At the rev-vdW-DF2 level, Rh(CH$_{2}$CHCH$_{2}$)$_{3}$ adsorbed on H-precovered Rh(111) with 5.1 H atoms per nm² (surface cell area 1.57 nm²) shows a nearest-neighbor distance from adsorbate Rh to surface Rh of 2.94 Å, a minimum adsorbate–surface H–Rh distance of 1.94 Å and an intra-adsorbate Rh–H bond length of 1.81 Å.